First-principles data

With LDA, we obtain for ZrTiS4 in P-4m2 (at 8 GPa) a volume of 17 Å³ per atom.
With LDA, we obtain for hexagonal Laves phase YOs₂ (-1.5% biaxial strain in the (0001) plane) a volume of 17 Å³ per atom.